## cubic Nb₃Al (Pm3̄n, no. 223), suspended (100)-oriented film, 0.46 nm in thickness,, 3 atomic layers, both faces Al/Nb-terminated
RPBE on rescaled r²SCAN geometries results
remark: not checked against measurements
energy per atom relative to the bulk crystal at 0 K (excess atoms referenced to Al metal): 0.892 eV per atom
nominal-area surface energy γ (0 K, excess atoms at the chemical potential of bulk Al metal): 1.82 J/m^2

## tetragonal W₂N (I4₁/amd, no. 141), freestanding nanowire (growth direction [001], diameter 0.48 nm), 12 atoms per repeat, as W8N4
RPBE on rescaled r²SCAN geometries results
remark: not checked against measurements
E − E_bulk per atom at 0 K: 1.480 eV per atom
effective surface energy γ_eff at 0 K (excess energy per nominal area): 2.34 J/m^2